{"compound": "rhombohedral LiSbSe2", "space_group": "R-3m", "method": "WC", "remark": "doubtful: it includes the strain energy of another functional's geometry", "E_form [eV atom⁻¹]": -0.65}